Computed values

InAl3P3Bi (space group No. 156), at 4.5 GPa / r²SCAN / lowest optical phonon at the zone centre (negative if imaginary) 35.80 cm⁻¹
Lu3Zr (space group No. 221), using the Sc3Zr cell parameters / HSE06 (remark: without LO-TO splitting) / top optical phonon 148 cm⁻¹